Ge2Ni2Si2TiV (space group Fmmm)
functional: AM05
remark: doubtful: it includes the strain energy of another functional's geometry
energy relative to the composition-weighted average of TiVNi2Si4 and TiVNi2Ge4 in their I4/mmm forms: 19.61 meV atom⁻¹